Computed values

Crystal & Space group & Case & Functional & Remark & Result \\
\hline
CoNb$_{15}$ & Cmmm, no. 65 & under uniaxial strain of +1.6% in the [010] direction, other dimensions fixed & DFT-PBEsol & - & density of states within about 0.4 eV of the Fermi energy 1.178 states/eV per atom; elastic strain energy 3.250 meV atom⁻¹; uniaxial stress σ (positive in tension) 3.654 GPa \\
NiPt$_9$Ta$_2$ & P4/mmm, no. 123 & - & DFT-PBEsol & - & density of states within about 0.4 eV of the Fermi energy 0.759 states/eV per atom; spin polarisation in the vicinity of the Fermi level -20.82 %; Voigt–Reuss–Hill shear modulus 107.9 GPa; E$_{VRH}$ 286.2 GPa; elastic constant C$_{11}$ 376.1 GPa; elastic constant C$_{12}$ 216.9 GPa \\
PI5 & P4/nmm & - & r²SCAN+D4 & doubtful & density of states within about 0.4 eV of the Fermi energy 0.661 states/eV per atom \\
MoTaHf$_4$Zr$_2$Ge$_4$ & I4mm, no. 107 & - & DFT-HSE06 & - & density of states within about 0.4 eV of the Fermi energy 0.536 states/eV per atom \\